Calculated properties

[TASK] Si substituting for In, with H added, near the a-HfO₂/a-In₂O₃ interface, distance from interface 1 into the amorphous In₂O₃: 3.1 Å (remark: one site in one model; the glass itself may hold the carrier; includes a wider rearrangement of the stack; the same calculation in HSE06 missed its lab check): transition level above valence band of amorphous In2O3 (+4/+2) = 0.65 eV